First-principles data

[r²SCAN+rVV10] tetragonal YC2 (space group I4/mmm), (001) surface, 6.1 Å film: WF = 4.29 eV
[HSE06 hybrid DFT] Zr3Au (space group P4/mmm, tetragonal), (110) surface, film thickness 4.5 Å: WF = 3.98 eV
[r2SCAN meta-GGA] HfTiSi4 (space group F222, orthorhombic), (110) surface, film thickness 4.2 Å (remark: doubtful): WF = 3.64 eV
[r2SCAN meta-GGA] RuBiAs (space group P21/c, monoclinic), (010) surface, film thickness 9.7 Å: WF = 4.46 eV
[r2SCAN meta-GGA] CrRh3, (100) film, about 8 Å thick (remark: doubtful): WF = 4.79 eV
[vdW-DF-C09] half-Heusler HfPtPb (space group F-43m, cubic), (110) surface, film thickness 6.8 Å: WF = 4.27 eV
[HSEsol] NbMo2Se6 (space group Cm, monoclinic), freestanding sheet, 2-layer slab: WF = 5.74 eV
[BEEF-vdW] ZrAu2 (space group I4/mmm, tetragonal), (100) surface, film thickness 5.3 Å: WF = 4.47 eV